Calculated properties

the gas-phase dissociative electron attachment e⁻ + Et2S2 → CH3CH2SS + C2H5⁻ (parent molecule: diethyl disulfide) was studied in PBE0-D3(BJ)//ωB97X-D3(BJ) (remark: not checked against measurements), where its reaction threshold energy from thermochemistry at 0 K equals 2.75 eV.
Within PBEsol ΔSCF on r2SCAN+rVV10 geometries, a Cl atom (in Cl2Ti; bonded to Ti) of the adsorbed product of the step TiCl3* → TiCl2* + Cl* (earlier: TiCl4 dissociates at its bond to Cl) on clean Ir(111) surface (coverage = 0.98/nm2) (remark: not checked against measurements; the product may have lower forms) is found to have a ΔBE(Cl 2p3/2) vs. Cl bonded to Ti in TiCl4(g) (adsorbate-free surface work function Φ added) of -2.34 eV.